First-principles data

[HSE06 ΔSCF] a-ZrO2/a-Al2O3 stack, Al atom (bonded to 5 O at 1.81 to 2.05 Å; 1.8 Å from the defect's centre; 1.7 Å into the amorphous Al2O3 from the interface) at an O vacancy (charge +1; spin moment 1 μB; 0.1 Å into the amorphous Al2O3 from the interface) in a stack (remark: atoms' shifts narrowly missed their lab check; one small model of the interface; the mean of any spin-split line; atoms move off their sites; the defect has rebonded away from its first site; the frozen core made Al's shifts 12% off in test molecules): Al 2p core-electron binding energy shift (ΔCEBE), zeroed at the interior average of the amorphous Al2O3 film without the defect = 0.51 eV
[HSE06 ΔSCF] a-Al2O3/a-InGaZnO4 stack, Al atom (bonded to 3 O at 1.75 to 1.77 Å and 1 N at 1.88 Å; bonded to the added N; 1.8 Å into the amorphous Al2O3 from the interface) at an O vacancy with 2 N in place of 2 O beside it (charge +3; spin moment 1 μB; 0.5 Å into the amorphous Al2O3 from the interface) in a stack (remark: atoms' shifts narrowly missed their lab check; one small model of the interface; the mean of any spin-split line; includes a wider rearrangement of the stack; an unsure alignment; atoms move off their sites; the frozen core made Al's shifts 12% off in test molecules): Al 2p core-electron binding energy shift (ΔCEBE), zeroed at the interior average of the amorphous Al2O3 film without the defect = 0.67 eV